Computed values

When Rb$_{3}$MnO$_{4}$ [I$\bar{4}$2m, #121] (at 2 GPa) is calculated with PBEsol+U, the magnetic moment is 0.25 μB per atom.
When V$_{4}$Pd$_{4}$AgAu$_{3}$ [C2, #5] (-0.5% biaxial strain in the (001) plane) is calculated with DFT-PBEsol (remark: doubtful), the magnetic moment is 0.01 μB per atom.
When CoSnO$_{3}$ [R$\bar{3}$, #148] is calculated with DFT (LDA), the magnetic moment is 0.60 μB per atom.
We ran DFT-r2SCAN on ZrRuCoGe [P42/mmc] and found that its magnetic moment is 0.25 μB per atom.